Simulation summary

F on O's site in amorphous In-Ga-Zn oxide (In:Ga:Zn = 1:1:2), at an O site originally bonded to Zn at 1.92 Å, Zn at 1.95 Å, In at 2.11 Å, Fermi level at the conduction band minimum, against ½F2 and ½O2 by DD-PBE0 (remark: a learned potential made the glass; not checked against measurements; one site in one model; includes a lasting rearrangement of the glass) -> defect formation energy, q = -1 -0.78 eV
O vacancy occupied by a single H atom in amorphous In-Ga-Zn-O (In:Ga:Zn = 4:2:3), mean over 3 sites with 1 In + 1 Ga + 1 Zn around the site, Fermi level at the conduction band minimum, against ½O2 and ½H2 by hybrid DFT (HSE06) (remark: a learned potential made the glass; not checked against measurements) -> defect formation energy, q = +1 3.17 eV
interstitial O in amorphous InGaZnO4 of low density (5.53 g/cm³), at a site where it rests at charge 0 as a peroxide ion, with O bonded to Zn at 2.09 Å, In at 2.12 Å, and O bonded to Zn at 2.14 Å, In at 2.15 Å, Fermi level at the conduction band minimum, against ½O2 by DFT (r2SCAN) (remark: a learned potential made the glass; not checked against measurements, and a related check on crystals missed; one site in one model) -> defect formation energy, q = 0 0.78 eV, defect formation energy, q = -2 -1.73 eV
MoF adsorbed on O-precovered Mo(110) with 6.2 O atoms per nm², simulation cell of 1.12 nm² in the surface plane by optB88-vdW//rev-vdW-DF2 (remark: the same calculation in rev-vdW-DF2 missed its lab check on clean surfaces) -> formation energy E_f with respect to solid molybdenum and gaseous HF and H2 0.25 eV, shift in adsorption energy vs. the clean surface (positive if weaker) 0.75 eV
Ru(10-11) with adsorbed CH2CHC by RPBE//rev-vdW-DF2 (remark: the same calculation in rev-vdW-DF2 missed its lab check) -> formation energy referenced to gas-phase CH4 and H2 3.07 eV
CH adsorbed on I-precovered Rh(111) with 6.0 I atoms per nm², simulation cell of 1.01 nm² in the surface plane by RPBE//rev-vdW-DF2 (remark: the same calculation in rev-vdW-DF2 missed its lab check on clean surfaces) -> formation energy referenced to gas-phase CH4 and H2 1.62 eV, shift in adsorption energy vs. the clean surface (positive if weaker) 0.60 eV
interstitial N2 in a-InGaZnO with In:Ga:Zn = 1:1:4, void-adjacent site where it sits as molecular N2 in charge state 0, neither N bonded to a metal, E_F at the CBM, relative to N2 gas by HISS (remark: a learned potential made the glass; not checked against measurements; without dispersion; one site in one model) -> defect formation energy, q = 0 0.58 eV
atomic H adsorbed on Al-terminated θ-CuAl2(001) precovered with 8.2 CH3 per nm², simulation cell of 1.46 nm² in the surface plane by r2SCAN+rVV10//rev-vdW-DF2 (remark: the same calculation in rev-vdW-DF2 missed its lab check on clean surfaces) -> formation energy referenced to gas-phase H2 -0.15 eV, shift in adsorption energy vs. the clean surface (positive if weaker) -0.08 eV
adsorbed Mo(NH2)Cl2 on β-phase Mo2N(001) with a mixed Mo–N termination by r2SCAN+rVV10//rev-vdW-DF2 (remark: the same calculation in rev-vdW-DF2 missed its lab check; some starts fell apart, so it may be short-lived) -> formation energy ΔE_f with respect to solid molybdenum and gaseous HCl, NH3 and H2 -4.19 eV
H atom adsorbed on Ir(111) at an I precoverage of 3.9 nm⁻², simulation cell of 1.03 nm² in the surface plane by rev-vdW-DF2 (remark: this method missed its lab check on clean surfaces) -> formation energy referenced to gas-phase H2 -0.44 eV, shift in adsorption energy vs. the clean surface (positive if weaker) 0.06 eV
F on O's site in amorphous In-Zn oxide (In:Zn = 5:1), at an O site originally bonded to In at 2.04 Å, In at 2.06 Å, In at 2.08 Å, Fermi level at the conduction band minimum, against ½F2 and ½O2 by DFT (r2SCAN) (remark: a learned potential made the glass; not checked against measurements; one site in one model; the ion has left its site, so it's more like an interstitial near a neutral vacancy; in a larger cell the conduction band may take its electrons) -> defect formation energy, q = -1 -0.03 eV
interstitial O near the a-Al2O3/a-InGaZn4O7 interface, 2.3 Å into the amorphous Al2O3 from interface 2, bonded to 3 Al at charge 0, bonded to 3 Al at charge -2, Fermi level at the VBM of amorphous InGaZn4O7, against O2 molecules by hybrid DFT (HSE06) (remark: one site in one model; the defect moves or rebonds away from this site; not converged with the cell's size; not checked against measurements) -> formation energy (q = -1) 2.54 eV, formation energy (q = -2) 3.95 eV